Calculated properties

## AgBiTe₂ (#166), input structure in space group P3̄m1
vdW-DF-cx results
remark: doubtful
energy relative to the R-3m structure: -6.79 meV/atom

## ZnSe (P63/mmc)
DFT (r2SCAN) results
remark: doubtful: it includes the strain energy of another functional's geometry
energy relative to the R-3m structure: 194.4 meV/atom

## NiTe₂ (#63)
DFT (r2SCAN) results
remark: doubtful: it includes the strain energy of another functional's geometry
energy relative to the R-3m structure: 33.65 meV/atom

## Pt₃Ag₅ (#123)
rMS-RPBEl results
energy relative to the R-3m structure: 14.49 meV/atom

## PdSe (Fm-3m)
RPA@r2SCAN results
energy relative to the R-3m structure: -16.75 meV/atom